Simulation summary

Crystal	Symmetry	System	Method	Work function Φ [eV]
cubic Laves phase GdIr₂	-	(111) surface plane, Ir-terminated, with Gd beneath	DFT-r2SCAN	3.58
MoRu₃	P6̄m2, No. 187	(101̄1) surface plane, Ru-terminated, with Ru and Mo beneath	DFT-r2SCAN	4.78
ZnV₃O₈	P1, No. 1	(11̄0) surface plane, O-terminated, with O and V beneath	DFT-r2SCAN	5.77
GdRu2Al10	Cmcm	(110) surface, ending in 2 Al over Al	DFT-r2SCAN	4.31
Ti₅C₄N	R3̄m, No. 166	(101̄1) surface plane, terminated by a half-occupied layer of Ti, with N beneath	DFT-r2SCAN	3.30
Ba₁₂Ga₃O₄	Im3̄, No. 204	(110) surface plane, terminated by a half-occupied layer of Ba, with 2 Ba and Ba₂Ga₂O₂ beneath	r2SCAN+rVV10	2.34
Sc2PtCuGa4	Amm2	(001) surface, ending in Sc over 2 Ga and Pt	DFT-r2SCAN	3.60
La₇Pd₃	P6₃mc, No. 186	(0001) surface plane, terminated by 3 Pd, with 3 La beneath	DFT-r2SCAN	3.29
NiBi	Cmcm	(001) surface, ending in half a plane of NiBi over NiBi	DFT-r2SCAN	4.30
FeNi₂Rh	P4/mmm, No. 123	(001) surface plane, FeRh-terminated, with 2 Ni beneath	DFT-r2SCAN	5.04
NdIrSi	P213	(111) surface, ending in 3 Si over Ir	DFT-r2SCAN	4.52
Fe14CoAl	Cmmm	(001) surface, ending in 4 Fe over 4 Fe and 4 Fe	DFT-r2SCAN	4.87
Y₃InN	Pm3̄m, No. 221	(100) surface plane, YIn-terminated, with Y₂N beneath	DFT-r2SCAN	3.16
Mn₂CoIn	Imm2, No. 44	(011) surface plane, Mn-terminated, with Mn and Co beneath	DFT-r2SCAN	3.80
ditungsten boride (W₂B)	I4/mcm, No. 140	(001) surface plane, B-terminated, with 2 W beneath	DFT-r2SCAN	5.02
Mg₁₃Ir₃	R3̄c, No. 167	(101̄1) surface plane, Mg-terminated, with Mg₂Ir beneath	DFT-r2SCAN	3.54